formula; symmetry; theory; remark; result
Sr₅BiNi₂O₁₀; I4/mmm; r2SCAN+U; metallic, and in good metals electrons carry most of the heat; "bulk over shear modulus 1.80; longitudinal sound speed 5.55 km/s; transverse sound speed 3.13 km/s; mean sound speed 3.48 km/s; Debye temperature 432 K; minimum lattice thermal conductivity 1.1 W/(m K)"
Ti₃ZnC; Pm3̄m; DFT (r2SCAN); -; formation energy -0.56 eV/atom
Cs₃KV₂Br₉; C2/m; r2SCAN+U+rVV10; -; volume 33.1 Å³/atom
LaMgZn₂Ga₂; P3̄m1; DFT (r2SCAN); -; "mean Bader charge (La) 1.39 e; mean Bader charge (Mg) 1.57 e; mean Bader charge (Zn) -0.60 e; mean Bader charge (Ga) -0.88 e"
CuPdF₄; Pnc2; r2SCAN+U; -; "nearest neighbours (Cu–F) 1.92 Å; nearest neighbours (Pd–F) 2.15 Å"
VIrPtZn; P4mm; DFT (r2SCAN); -; "nearest neighbours (V–Ir) 2.57 Å; nearest neighbours (Ir–Zn) 2.68 Å; nearest neighbours (Pt–Zn) 2.69 Å"
Cs₂SrCl₄; Pbam; DFT (r2SCAN); -; r2SCAN gap without the coupling 5.56 eV
Ca₃MgIr₃; Cmcm; DFT (r2SCAN); -; "states at Fermi level with spin-orbit coupling 0.44 per eV per atom; cohesive energy with spin-orbit coupling 4.32 eV/atom"
ZrTiO₄; C2/m; DFT (r2SCAN); -; "electron mass (along b) 1.9 m_e; electron mass (at 6° from the normal to the bc plane) 3.2 m_e; electron mass (at 6° from c) 18 m_e"
BaYCuO₃; Cmcm; DFT (r2SCAN); -; "mean Bader charge (Ba) 1.50 e; mean Bader charge (Y) 2.20 e; mean Bader charge (Cu) 0.45 e; mean Bader charge (O) -1.38 e"
Ta4Nb3Mo; P4/mmm; DFT (r2SCAN); -; states at Fermi level with spin-orbit coupling 1.23 per eV per atom
Sc₂AsO; R3̄m; DFT (r2SCAN); -; "shear modulus 67.3 GPa; Young's modulus 170 GPa; Poisson ratio 0.27; density 4.87 g/cm³; hydrostatic bulk modulus 121 GPa; universal anisotropy index 0.43"
Mg2Ru2Ga; P4/mbm; r2SCAN with spin–orbit coupling; -; "magnetic anisotropy constant 1.85 MJ/m³; magnetic anisotropy energy 0.48 meV per magnetic atom; magnetic anisotropy field 23 T; magnetic hardness parameter 7.45; bound on the energy product 8 kJ/m³; spin magnetisation 0.20 T"
CaZn2Al3; P6/mmm; DFT (r2SCAN); -; formation energy -0.22 eV/atom
Co₃Be₂Si; P3̄m1; DFT (r2SCAN); -; "states at the Fermi level per eV per atom of its element (Co 3d) 0.37; states at the Fermi level per eV per atom of its element (Si 3p) 0.073"
Mg₈Ag; I4/mmm; DFT (r2SCAN); -; resistivity times mean free path along worst axis 11.3 ×10⁻¹⁶ Ω m²